Calculated properties

water attack facilitated by H2SO4(aq) on the SiN_x model cluster Si(NHSiH3)2(OH)-NHSiH3 with rupture of the Si–N bond, 3 further explicit waters, etchant at 1 mol/L, its parts already together, associative path
functional: PBE0-D3(BJ)/SMD//B3LYP-D4
remark: this method missed its lab check
Gibbs free energy of association of the separated reactants into the reactant complex at 25 °C: 8.3 kJ/mol
Gibbs free energy of the first transition state (Si-O bond formation) relative to the separated reactants at 25 °C: 38.1 kJ/mol
Gibbs energy change from the separated reactants to the first intermediate (adduct) at 25 °C: 23.4 kJ/mol
Gibbs free energy of the second transition state (H transfer) relative to the separated reactants at 25 °C: 31.7 kJ/mol
G(INT2, adduct) − G(separated reactants) at 25 °C: 26.3 kJ/mol
relative free energy of TS3 (2 H transfers, 25 °C, isolated reactants = 0): 32.7 kJ/mol